First-principles data

Q: What does PBEsol give for cubic copper nitride [Pm-3m] (+3% uniaxial strain along [111], other dimensions held)?
A: The min. optical phonon freq. at Γ (imag. as negative) is 81.09 cm⁻¹.

Experimentally, Cu2S (chalcocite, orthorhombic) has a band gap of 1.2 eV (direct).
Task: estimate the HSE06+D3(BJ) result for monoclinic copper(I) sulfide [C2/m].
Answer: theoretical band gap Eg 0.65 eV

Q: What does LDA give for rhombohedral CaAgSCl [R3m]?
A: The theoretical band gap Eg is 1.45 eV.

Q: What does r2SCAN give for Ga5PSb4 [R3m] (on the lattice of In5PSb4)?
A: The mean distance to the closest neighbouring atom is 2.729 Å and the ⟨dNN⟩ (Ga site, 4-fold coordination) is 2.786 Å.